First-principles data

Crystal  Space group  Theory  Direct optical absorption onset E_onset at 1 μm⁻¹ [eV]  Calculated energy difference ΔE (absorption onset minus band gap) [eV]  Direct optical absorption onset E_onset at 10 μm⁻¹ [eV]  α_dir(589 nm) [per μm]  Limiting efficiency of a 0.5-micrometre-thick solar cell based on the direct absorption spectrum [%]
ordered K0.5Li0.5BeCl3  #148  r2SCAN+rVV10 shifted to the HSE06 gap  7.34  0.07  7.76  0.00  0.0
Li4MgSeO6  #5  r2SCAN shifted to the HSE06 gap  5.06  0.37  5.43  0.00  0.0
Li2AgPS4  #31  r2SCAN shifted to the HSE06 gap  3.81  0.15  4.04  0.00  0.2
Na2TlYF8  #47  r2SCAN shifted to the HSE06 gap  5.53  0.54  5.71  0.00  0.0